Calculated properties

When the reaction [C6H6N]* + HfCp(OMe)3 → OMe* + [C6H6N]Hf(C5H5)(OMe)2 (HfCp(OMe)3 = (cyclopentadienyl)trimethoxohafnium) at a full inhibitor layer of aniline (bound by aniline + OH* → C6H6N* + H2O; 4.2 per nm²), less one molecule per cell, on a-HfO2 (6.7 OH/nm²) (lateral cell area: 1.19 nm²) is calculated with HSE06-D3(BJ)//r²SCAN+rVV10 (remark: not checked against measurements; in the adsorbed product the ligand only bridges to the surface; one patch of a glass that a learned potential made), the ΔE_rxn (separated reactants → adsorbed products) is -0.46 eV.

We ran rev-vdW-DF2//r²SCAN+rVV10 on the reaction O-[C5H10F3Si]* + Ru(EtCp)2 → O-Ru(EtCp)* + [C5H10F3Si]EtCp (Ru(EtCp)2 = bis(ethylcyclopentadienyl)ruthenium) at a full inhibitor layer of (dimethylamino)dimethyl(3,3,3-trifluoropropyl)silane (bound by SiMe2(C2H4CF3)(NMe2) + H* → SiC5H10F3* + C2H7N; 2.1 per nm²) on a-SiO2 (4.1 OH/nm²) (lateral cell area: 1.45 nm²) (remark: not checked against measurements; one patch of a glass that a learned potential made; the slab has a lower form) and found that its ΔE_rxn (separated reactants → adsorbed products) is 2.50 eV and its E(separated products) − E(separated reactants) is 3.61 eV.

We ran optB88-vdW//r²SCAN+rVV10 on the reaction Ru(acac)2(CO)2 → Ru(acac)2(CO)* + CO* (Ru(acac)2(CO)2 = bis(acetylacetonato)dicarbonylruthenium) on bare Pt(111) (1.67 nm² cell) (remark: not checked against measurements; its electronic state is in doubt) and found that its ΔE_rxn (separated reactants → adsorbed products) is -2.67 eV.

We ran r²SCAN+rVV10 on the reaction [C3H7O]* + HfCl4 → Cl* + [C3H7O]HfCl3 at a full inhibitor layer of isopropanol (bound by iPrOH → C3H7O* + ½ H2; 3.4 per nm²) on bare Cu(111) (1.48 nm² cell) (remark: not checked against measurements) and found that its E(separated products) − E(separated reactants) is -0.90 eV.

When the reaction Al(iBu)3 → Al(iBu)2* + iBu* (Al(iBu)3 = triisobutylaluminium) at a full inhibitor layer of aniline (bound by aniline → C6H6N* + ½ H2; 2.7 per nm²) on bare W(110) (1.48 nm² cell) is calculated with r²SCAN+rVV10 (remark: not checked against measurements), the ΔE_rxn (separated reactants → adsorbed products) is 1.00 eV.

When the reaction Mo(C6H6)(C6H6·H)* + H2 → MoH(C6H6)* + C6H6·H2 on β-Si3N4(0001) with 6.0 OH and 6.0 NH per nm², carrying the product of O-H* + Mo(C6H6)2 → O-Mo(C6H6)(C6H6·H)* (1.50 nm² cell) is calculated with optB88-vdW//r²SCAN+rVV10 (remark: not checked against measurements; the slab has a lower form), the ΔE_rxn (separated reactants → adsorbed products) is 0.35 eV, the E(separated products) − E(separated reactants) is 0.80 eV and the ΔE_des (gaseous product) is 0.45 eV.

When the reaction Ru(PhEt)(Et-chd) → C16H21Ru* + H* (by C-H scission, and then H2O leaves to the gas, taking the surface's OH with it; Ru(PhEt)(Et-chd) = (1-ethyl-1,4-cyclohexadiene)(ethylbenzene)ruthenium) on wurtzite CoO(0001) with 5.7 bridging OH per nm² (a model of cobalt's native oxide) (1.40 nm² cell) is calculated with r²SCAN+rVV10 (remark: not checked against measurements), the ΔE_rxn (separated reactants → adsorbed products) is -0.38 eV, the E(separated products) − E(separated reactants) is 0.79 eV and the ΔE_des (gaseous product) is 1.17 eV.

When the reaction Ru(tmm)(CO)3 → C7H5O3Ru* + H* (by C-H scission, on the surface's metal atoms; Ru(tmm)(CO)3 = tricarbonyl(trimethylenemethane)ruthenium) at a full inhibitor layer of (dimethylamino)trimethylsilane (bound by SiMe3(NMe2) → SiC3H9* + C2H6N*; 1.1 per nm²) on Ru(0001), with a quarter layer of O in hcp hollows (2×2) (1.76 nm² cell) is calculated with optB88-vdW//r²SCAN+rVV10 (remark: not checked against measurements; no path to this product was searched; the inhibitors move aside, over an unknown barrier), the ΔE_rxn (separated reactants → adsorbed products) is -1.14 eV.

We ran r²SCAN+rVV10 on the reaction O-[C3H9Si]* + HfCl4 → O-HfCl3* + [C3H9Si]Cl at a full inhibitor layer of (dimethylamino)trimethylsilane (bound by SiMe3(NMe2) + H* → SiC3H9* + C2H7N; 2.3 per nm²) on hydroxylated rutile-type SnO2(110) with 4.7 μ1-OH and 4.7 μ2-OH per nm² (lateral cell area: 1.29 nm²) (remark: not checked against measurements; sensitive to the slab's thickness) and found that its ΔE_rxn (separated reactants → adsorbed products) is -0.23 eV and its E(separated products) − E(separated reactants) is -0.25 eV.

When the reaction O-H* + RuCp2 → O-Ru(C5H5)* + CpH (RuCp2 = bis(cyclopentadienyl)ruthenium) on amorphous MoO3 with 4.1 × 10¹⁴ OH/cm² (model of Mo native oxide) (lateral cell area: 1.46 nm²) is calculated with r²SCAN+rVV10 (remark: not checked against measurements; one patch of a glass that a learned potential made), the E(separated products) − E(separated reactants) is 0.47 eV.

We ran r²SCAN+rVV10 on the reaction acetone → acetone* (bound by its C and its O, with one of the surface's OH pulled off it and onto the C in the product's settled form) on a-Al2O3 (7.2 OH/nm²) (lateral cell area: 1.11 nm²) (remark: not checked against measurements; one patch of a glass that a learned potential made; the slab has a lower form) and found that its reaction energy from the separated reactants to the adsorbed products, with the surface annealed is -0.86 eV.

When the reaction aniline → C6H6N* + H* (by C-H scission) on clean CoSi2(111) terminated by a Si-Co-Si trilayer (lateral cell area: 1.10 nm²) is calculated with rev-vdW-DF2//r²SCAN+rVV10 (remark: not checked against measurements), the reaction energy from the separated reactants to the adsorbed products, with the surface annealed is -0.67 eV.

We ran r²SCAN+rVV10 on the reaction CoCp(CO)2 → Co(C5H5)(CO)* + CO (CoCp(CO)2 = dicarbonyl(cyclopentadienyl)cobalt) on TiN(111) + 1 ML O (next-layer N sites) + 1/3 ML H (on O) (lateral cell area: 0.93 nm²) (remark: not checked against measurements; a structure isn't fully relaxed) and found that its ΔE_rxn (separated reactants → adsorbed products) is 0.83 eV and its ΔE_des (gaseous product) is 0.29 eV.

We ran RPBE//r²SCAN+rVV10 on the reaction HfCp2Me2 → Hf(C5H5)2Me* + Me* (HfCp2Me2 = bis(cyclopentadienyl)dimethylhafnium) on Co (0001), bare (lateral cell area: 0.84 nm²) (remark: not checked against measurements) and found that its reaction energy from the separated reactants to the adsorbed products, with the surface annealed is 0.78 eV.

When the reaction O-H* + MoCl5 → O-MoCl4* + HCl on OH-terminated a-WO3 (4.1 OH/nm²) as a model for tungsten native oxide (lateral cell area: 1.46 nm²) is calculated with rev-vdW-DF2//r²SCAN+rVV10 (remark: not checked against measurements; one patch of a glass that a learned potential made), the ΔE_rxn (separated reactants → separated products, surface annealed) is -0.64 eV.

When the reaction Si-H* + Ru(tmm)(CO)3 → Si-Ru(CO)3(tmm·H)* (Ru(tmm)(CO)3 = tricarbonyl(trimethylenemethane)ruthenium) at a full inhibitor layer of butanethiol (bound by BuSH + NH2* → C4H9S* + NH3; 3.4 per nm²), less one molecule per cell, on (NH2 + H)/Si(100)-(2×1) (1 NH2 and 1 H per dimer, all NH2 on the same side of the row) (lateral cell area: 1.18 nm²) is calculated with HSE06-D3(BJ)//r²SCAN+rVV10 (remark: not checked against measurements), the ΔE_rxn (separated reactants → adsorbed products) is -0.27 eV.